Computed values

At the detailed balance with unit sticking on RPBE//rev-vdW-DF2 level, Al(MeCp)I2 adsorbed on Al/Sc-terminated Al3Sc(111) (remark: the same calculation in rev-vdW-DF2 missed its lab check on binding energies) shows a log10(k_des/s⁻¹) at 200 °C of 9.4, a log10(k_des/s⁻¹) at 300 °C of 10.8 and a log10(k_des/s⁻¹) at 400 °C of 11.7.